First-principles data

As3Cu2Mn3 in #139 was studied in r2SCAN, where its magnetic moment per atom equals 0.56 μ_B/atom.

Within r2SCAN, Fe3O6Sc in #206 is found to have a magnetic moment per atom of 0.00 μ_B/atom.

SnO2 in Pbca was studied in HSE06+D3, where its magnetic moment per atom equals 0.00 μ_B/atom.

GePaTc in #129 was studied in r2SCAN, where its magnetic moment per atom equals 0.00 μ_B/atom.